Simulation summary

Crystal, System, Functional, Remark, S–T gap E_singlet − E_triplet (without ZPVE) [eV]
gaseous Mo(NtBu)H⁻, "triplet, anion of: (tert-butylimido)hydridomolybdenum", ωB97M-V//ωB97X-D3(BJ), "the singlet is spin-contaminated, so the true gap is probably about twice this; a ground state's spin is unsure", 0.41
gaseous WOF⁺, "triplet, cation of: fluorooxotungsten", B2GP-PLYP-D3(BJ)//ωB97X-D3(BJ), "the singlet is spin-contaminated, so the true gap is probably about twice this", 0.29
gaseous NiHF, name: fluorohydridonickel, r2SCAN-D4//ωB97X-D3(BJ), "the singlet is spin-contaminated, so the true gap is probably about twice this", 0.58
gaseous WCl4(OH)⁻, "triplet, anion of: tetrachloro(hydroxo)tungsten", ωB97M-V//ωB97X-D3(BJ), "the singlet is spin-contaminated, so the true gap is probably about twice this", 0.34
gaseous Rh(OMe), name: methoxorhodium, PBE0-D3(BJ)//ωB97X-D3(BJ), "the singlet is spin-contaminated, so the true gap may differ much", 0.23
gaseous HfI⁻, "triplet, anion of: hafnium monoiodide", r2SCAN-D4//ωB97X-D3(BJ), "the singlet is spin-contaminated, so the true gap is probably about twice this", 0.18
gaseous ReOCl, name: chlorooxorhenium, B2GP-PLYP-D3(BJ)//ωB97X-D3(BJ), "the singlet is spin-contaminated, so the true gap is probably about twice this", 0.36
gaseous Zr(OH)2, name: dihydroxozirconium, PBE0-D3(BJ)//ωB97X-D3(BJ), "the singlet is spin-contaminated, so the true gap may differ much; a ground state's spin is unsure", 0.07
gaseous TaHCl⁺, "triplet, cation of: chlorohydridotantalum", B2GP-PLYP-D3(BJ)//ωB97X-D3(BJ), "the singlet is spin-contaminated, so the true gap is probably about twice this", 0.23
gaseous OsF5⁺, "triplet, cation of: osmium pentafluoride", B2GP-PLYP-D3(BJ)//ωB97X-D3(BJ), "the singlet is spin-contaminated, so the true gap is probably about twice this", 0.31
gaseous IrMe, name: methyliridium, ωB97M-V//ωB97X-D3(BJ), "the singlet is spin-contaminated, so the true gap is probably about twice this", 0.39
gaseous Nb(NtBu)Cl, name: (tert-butylimido)chloroniobium, ωB97M-V//ωB97X-D3(BJ), "the singlet is spin-contaminated, so the true gap is probably about twice this", 0.24
gaseous Mo(NtBu)(NMe2)⁻, "triplet, anion of: (tert-butylimido)(dimethylamido)molybdenum", PBE0-D3(BJ)//ωB97X-D3(BJ), "the singlet is spin-contaminated, so the true gap is probably about twice this", 0.28
gaseous MoBr(CO)3⁺, "triplet, cation of: bromotricarbonylmolybdenum", PBE0-D3(BJ)//ωB97X-D3(BJ), "the singlet is spin-contaminated, so the true gap is probably about twice this", 0.21
gaseous Sn(CF3)⁻, "triplet, anion of: (trifluoromethyl)tin", ωB97M-V//ωB97X-D3(BJ), "the singlet is spin-contaminated, so the true gap is probably about twice this", 0.18
gaseous ZrH2, name: zirconium dihydride, ωB97M-V//ωB97X-D3(BJ), "the singlet is spin-contaminated, so the true gap is probably about twice this", 0.09
gaseous Ir(O)H, name: hydridooxoiridium, B2GP-PLYP-D3(BJ)//ωB97X-D3(BJ), "the singlet is spin-contaminated, so the true gap may differ much", 0.17
gaseous Sn(OH)⁻, "triplet, anion of: hydroxotin", r2SCAN-D4//ωB97X-D3(BJ), "the singlet is spin-contaminated, so the true gap is probably about twice this", 0.17
gaseous V(OiPr)3, name: triisopropoxovanadium, r2SCAN-D4//ωB97X-D3(BJ), "the singlet is spin-contaminated, so the true gap may differ much", 0.24
gaseous RhMe, name: methylrhodium, r2SCAN-D4//ωB97X-D3(BJ), "the singlet is spin-contaminated, so the true gap may differ much; a ground state's spin is unsure", 0.26
gaseous Rh(CNMe)⁺, "triplet, cation of: (methyl isocyanide)rhodium", r2SCAN-D4//ωB97X-D3(BJ), "the singlet is spin-contaminated, so the true gap is probably about twice this", 0.32
gaseous HfCp⁻, "triplet, anion of: (cyclopentadienyl)hafnium", B2GP-PLYP-D3(BJ)//ωB97X-D3(BJ), spin-contaminated; more diffuse functions might bind the anion more, 0.06
gaseous MoMeF3, name: trifluoro(methyl)molybdenum, PBE0-D3(BJ)//ωB97X-D3(BJ), "the singlet is spin-contaminated, so the true gap is probably about twice this", 0.42
gaseous AlMe(acac)⁻, "triplet, anion of: (acetylacetonato)(methyl)aluminium", PBE0-D3(BJ)//ωB97X-D3(BJ), "the singlet is spin-contaminated, so the true gap is probably about twice this; a ground state's spin is unsure", 0.03
gaseous RhCp(CNMe), name: (cyclopentadienyl)(methyl isocyanide)rhodium, ωB97M-V//ωB97X-D3(BJ), "the singlet is spin-contaminated, so the true gap may differ much; a ground state's spin is unsure", 0.05
gaseous CuCp(OH)⁺, "triplet, cation of: (cyclopentadienyl)(hydroxo)copper", PBE0-D3(BJ)//ωB97X-D3(BJ), "the singlet is spin-contaminated, so the true gap is probably about twice this", 0.16
gaseous Sb(CF3), name: (trifluoromethyl)antimony, ωB97M-V//ωB97X-D3(BJ), "the singlet is spin-contaminated, so the true gap is probably about twice this", 0.27
gaseous MoOCl(OEt), name: chloro(ethoxo)oxomolybdenum, B2GP-PLYP-D3(BJ)//ωB97X-D3(BJ), "the singlet is spin-contaminated, so the true gap may differ much", 0.20
gaseous Ti(OiPr)⁺, "triplet, cation of: isopropoxotitanium", ωB97M-V//ωB97X-D3(BJ), "the singlet is spin-contaminated, so the true gap is probably about twice this", 0.36
gaseous MnO(OH)2⁺, "triplet, cation of: dihydroxooxomanganese", PBE0-D3(BJ)//ωB97X-D3(BJ), "the singlet is spin-contaminated, so the true gap is probably about twice this; a ground state's spin is unsure", 0.42
gaseous Sb(NH2), name: amidoantimony, PBE0-D3(BJ)//ωB97X-D3(BJ), "the singlet is spin-contaminated, so the true gap may differ much; a ground state's spin is unsure", 0.18
gaseous WCl2(NH2)⁺, "triplet, cation of: amidodichlorotungsten", B2GP-PLYP-D3(BJ)//ωB97X-D3(BJ), "the singlet is spin-contaminated, so the true gap may differ much; a ground state's spin is unsure", 0.09